DFT results

The band of the Si-O stretch of OH bonded to Si (the lower in wavenumber of 2 such; 2 modes per cell) at the reacting site after the step O-H* + Si(nPr)(OMe)3 → O-Si(OMe)3* + C3H8 on SiO2 (amorphous, surface OH: 4.1 nm⁻²) (1.5 nm² cell) was studied in r2SCAN+rVV10 (remark: such values missed their lab check in r2SCAN+rVV10; one small patch, and a learned potential made the glass; the product may have lower forms), where its intensity-weighted band center in the harmonic approximation equals 940 cm-1.